We ran LDA on Na2BeGeSe4 (I-4) and found that its theoretical largest energy gap near the Fermi level is 1.830 eV and its theoretical E_LUMO − E_HOMO is 1.830 eV.
We ran GFN1-xTB (tight binding) on Br substituting for Ge (site 1 of 2) in Ge (P43212) (1 in 48) and found that its theoretical largest energy gap near the Fermi level is 0.333 eV and its theoretical E_LUMO − E_HOMO is 0.000 eV.
When ordered Sn0.2Ge0.4Si0.4 (1 1 0) (C2/m, #12) (8.0 Å film, hydrogen-capped) is calculated with HSE06, the theoretical VBM–CBM gap is 2.14 eV.
When a neutral native S interstitial in ordered HgS0.5Se0.25Te0.25 (Pmm2, #25) (32-atom cell) is calculated with PBEsol+D3(BJ), the theoretical E_LUMO − E_HOMO is 0.149 eV.